Simulation summary

Crystal & Space group & Method & Result \\
\hline
intermetallic Ni₄CdIn & #216 & DFT (r2SCAN) & largest atomic moment 0.39 μB; magnetisation 0.21 T; size of the spin polarisation at Fermi level 43 %; lead of parallel spins over the best other order 6 meV per magnetic atom \\
manganese cobalt tin antimonide (Mn₃Co₆Sn₂Sb) & #71 & DFT (r2SCAN) & largest atomic moment 3.46 μB; magnetisation 1.19 T; size of the spin polarisation at Fermi level 62 %; lead of parallel spins over the best other order 123 meV per magnetic atom \\
rubidium platinum fluoride (RbPtF₃) & #221 & DFT (r2SCAN) & largest atomic moment 1.06 μB; magnetisation 0.00 T; lead of parallel spins over the best other order -247.3 meV per magnetic atom \\
strontium copper palladium oxide (SrCu₂PdO₄) & #131 & DFT (r2SCAN) & largest atomic moment 0.46 μB; magnetisation 0.00 T; size of the spin polarisation at Fermi level 0.0 %; lead of parallel spins over the best other order -28 meV per magnetic atom \\